First-principles data

compound & symmetry & theory & theoretical GLLB-SC direct–fundamental gap difference [eV] \\
\hline
rhombohedral BaNi4O8 & R-3m & GLLB-SC & 0.00 \\
ilmenite cadmium metastannate & - & GLLB-SC & 0.05 \\
pyrochlore yttrium digermanate & Fd-3m & GLLB-SC & 0.08 \\
dirhodium trioxide(II) & - & GLLB-SC & 0.00 \\
orthorhombic Ba3B2N4 (barium nitridoborate) & P212121 & GLLB-SC & 0.15 \\
orthorhombic Y4O4S3 & Amm2 & GLLB-SC & 0.00 \\